zirconium titanium selenide (ZrTi$_3$Se$_8$) in P2/m, No. 10 by r2SCAN+D3(BJ) → density of states within about 0.4 eV of the Fermi level 0.254 states/eV per atom
TaW$_3$Mo$_4$ intermetallic in Pmmm, No. 47, neutral Mo vacancy (next to 8 W), cell size N$_{atoms}$ = 32 by hybrid DFT (HSE06) → density of states within about 0.4 eV of the Fermi level 0.398 states/eV per atom
cesium thallium iodide (CsTl$_4$I$_5$) in Immm, No. 71, (001) facet, 12.5 Å thick layer by DFT (LDA) → electron affinity 2.79 eV
magnesium oxide (MgO$_2$) in Pa-3, No. 205, substitutional Br impurity at the Mg site, sublattice concentration 1/8 by DFT-PBEsol → substitution energy 9.08 eV
AsNi$_3$S, (010) thin film, ca. 13 Å thick, in the ordered crystal's own setting, outermost S sites occupied by O by hybrid DFT (HSE06) → work function 5.20 eV
Nb3Au in Pm-3n, W substituting for Nb, 1 in 24 by DFT (r2SCAN) → lattice constant a 5.209 Å, mean distance from the doped site to its 14 nearest neighbours 3.006 Å, change in volume per atom -0.442 %
fcc Cu, substitutional Co, 12.5% Co substitution by AM05 → density of states within about 0.4 eV of the Fermi level 0.767 states/eV per atom, spin polarisation near the Fermi level -52.48 %, net spin moment of the cell 0.976 μB, largest spin moment on one atom 1.044 μB
Th3P4-type As$_4$Pa$_3$, neutral interstitial As, cell size N$_{atoms}$ = 28 by DFT-PBEsol → density of states within about 0.4 eV of the Fermi level 1.412 states/eV per atom
niobium telluride (Nb$_5$Te$_4$) in I4/m, No. 87, (101) facet, 6.8 Å thick layer by hybrid DFT (HSE06) → work function 3.95 eV
CaSn2Se3 in C2/m by HISS → theoretical smallest direct gap 1.156 eV, hole mass (harmonic mean over directions) 0.150 m_e
iron silicide (Fe$_{11}$Si) in Cmmm, No. 65 by DFT-PBEsol (remark: without LO-TO splitting) → highest zone-center phonon 362 cm⁻¹
calcium magnesium palladium arsenide (Ca$_2$MgPd$_3$As$_4$) in P-4m2, No. 115 by TM → density of states within about 0.4 eV of the Fermi level 0.364 states/eV per atom
HMnNiO3 in Cmc21, Ag substituting for Mn, 1 in 4 by DD-RSH-CAM → theoretical widest gap near the Fermi level 2.833 eV, theoretical gap between filled and empty levels 2.833 eV, net spin moment of the cell 4 μB, largest spin moment on one atom 3.574 μB
zirconium lead antimonide (Zr$_5$Pb$_3$Sb) in P6$_3$/mcm, No. 193, neutral Pb antisite on the Zr site (8-fold site), cell size N$_{atoms}$ = 36 by DFT (r2SCAN) → mean outward shift of the defect site's first shell of neighbours 0.084 Å, largest shift of a host atom 0.140 Å
Mg$_3$Au$_2$In intermetallic in Pmc2$_1$, No. 26 by DFT (r2SCAN) → density of states within about 0.4 eV of the Fermi level 0.285 states/eV per atom
tin zinc sulfide (SnZnS$_2$), substitutional Cu impurity at the Zn site in a sheet, sublattice concentration 1/8 by HSE12 → theoretical widest gap near the Fermi level 1.582 eV, theoretical gap between filled and empty levels 1.091 eV, net spin moment of the cell 1 μB, largest spin moment on one atom 0.365 μB
TaNb2WMo4 in P2/m by DFT-PBEsol → volume 16.1 Å³ per atom
Zr4ZnGa in P4/mcc, neutral Zn-on-Zr antisite, 24-atom cell, from the pure elements by DFT (LDA) (remark: doubtful: it includes the strain energy of another functional's geometry) → formation energy 1.08 eV
Al$_4$B$_3$GaN$_8$ in Cm, No. 8, neutral interstitial N, cell size N$_{atoms}$ = 48 by DFT (r2SCAN) → net spin moment of the cell 1 μB, largest spin moment on one atom 0.246 μB
Fe$_5$GaAl$_4$ intermetallic in P4/mmm, No. 123, (110) facet, 8.1 Å thick layer by DFT-PBEsol → work function 4.63 eV
In₂AsBi(110) slab in #122, film thickness 9.2 Å by hybrid DFT (HSE06) → theoretical smallest direct gap 0.986 eV
Cd$_3$Mg$_3$S$_4$Te$_2$ in Cm, No. 8, neutral Te vacancy (next to 3 Cd and 1 Mg), cell size N$_{atoms}$ = 36 by DD-r2SCANH → theoretical widest gap near the Fermi level 2.579 eV, theoretical gap between filled and empty levels 2.579 eV
V$_5$Mo$_4$Rh intermetallic in P4/mmm, No. 123, (101) facet, 8.9 Å thick layer by r2SCAN+SOC → density of states within about 0.2 eV of the Fermi level 0.889 states/eV per atom
AlAs$_2$Ga$_5$P$_4$ in Cm, No. 8, (010) facet, 11.7 Å thick layer by optB88-vdW → electron affinity 4.22 eV
strontium iron boride (SrFeB) in P4/nmm, No. 129 by DFT-PBEsol → magnetic moment 0.27 μB per atom
Fe$_2$Co$_3$Pd$_2$ intermetallic in C2/m, No. 12 by DFT-PBEsol → theoretical band gap 0.00 eV
strontium palladium gold arsenide (SrPdAuAs$_2$) in P4/nmm, No. 129, (100) facet, 6.7 Å thick layer by hybrid DFT (HSE06) → work function 4.42 eV
WPd4 in R-3m, (10-11) surface, 7.1 Å film by PET-MAD-S 1.6 (machine-learned potential) → surface energy 1.99 J/m²
As$_2$GaIn$_2$Sb in I-4m2, No. 119, (100) facet, 10.7 Å thick layer by hybrid DFT (HSE06) (remark: doubtful: it includes the strain energy of another functional's geometry) → surface energy 0.47 J/m²
titanium tantalum carbide (TiTaC) in R3m, No. 160, neutral Ti antisite on the Ta site (site 1 of 2), cell size N$_{atoms}$ = 24 by DFT (LDA) → density of states within about 0.4 eV of the Fermi level 0.667 states/eV per atom
Y3Ag3Al8 in C2/m, Ge substituting for Al (5-fold site), 1 in 16 by DFT (r2SCAN) → substitution energy 0.19 eV
Mg$_4$NbRh$_5$ intermetallic in P4/mmm, No. 123, substitutional vanadium impurity at the Nb site, sublattice concentration 1/4 by DFT (r2SCAN) → substitution energy 0.06 eV